monoclinic SrFePuO5 (C2/c, #15) by r2SCAN+U → heat of formation -2.75 eV/atom
monoclinic ThAu4 (C2/m, #12) by DFT-r2SCAN → heat of formation -0.57 eV/atom
hexagonal Pt3TeO8 (P6_3mc, #186) by DFT-r2SCAN → heat of formation -0.60 eV/atom
cubic CmO2 (Fm-3m, #225) by DFT-r2SCAN → heat of formation -3.03 eV/atom
monoclinic C6H18I2N2 (P2_1/c, #14) by r2SCAN+rVV10 → heat of formation -0.28 eV/atom
Rb2O2 (Immm) by DFT-r2SCAN → heat of formation -1.12 eV/atom; vs expt.: formation enthalpy = -472 kJ/mol (298 K)
cubic CaLaMgGa (F-43m, #216) by DFT-r2SCAN → heat of formation -0.35 eV/atom
tetragonal Ba2ZnIn3Ga4 (P-4m2, #115) by DFT-r2SCAN → heat of formation -0.45 eV/atom
ScZrRhAu (P4mm) by DFT-r2SCAN → heat of formation -0.78 eV/atom
CaMgSc4O8 (R3m) by DFT-r2SCAN → heat of formation -3.55 eV/atom
hexagonal PdAuO2 (P6_3/mmc, #194) by DFT-r2SCAN → heat of formation -0.31 eV/atom
monoclinic SrAgP2O7 (P2_1/c, #14) by DFT-r2SCAN → heat of formation -2.32 eV/atom
triclinic Ba7Rh2Ag2 (P-1, #2) by DFT-r2SCAN → heat of formation -0.19 eV/atom
orthorhombic Nb12PtGa3 (Pmmm, #47) by DFT-r2SCAN → heat of formation -0.31 eV/atom
monoclinic La2RuCu3 (Cm, #8) by DFT-r2SCAN → heat of formation -0.13 eV/atom
trigonal K3PuV2O8 (P-3m1, #164) by DFT-r2SCAN → heat of formation -2.71 eV/atom
tetragonal SrCu2P2 (P4/nmm, #129) by DFT-r2SCAN → heat of formation -0.63 eV/atom
LaAu4Ge2 (Cmmm) by DFT-r2SCAN → heat of formation -0.46 eV/atom
trigonal RbNaCdSe2 (P3m1, #156) by r2SCAN+rVV10 → heat of formation -1.11 eV/atom
orthorhombic AgPtRhO4 (Imma, #74) by DFT-r2SCAN → heat of formation -0.65 eV/atom
rhombohedral Li5Tl2 (R-3m, #166) by DFT-r2SCAN → heat of formation -0.27 eV/atom
monoclinic Y6RuIn3 (P2_1/m, #11) by DFT-r2SCAN → heat of formation -0.46 eV/atom
orthorhombic CrMnP2 (Pmn2_1, #31) by DFT-r2SCAN → heat of formation -0.55 eV/atom
In2NpCl6 (P42/mnm) by r2SCAN+U → heat of formation -1.59 eV/atom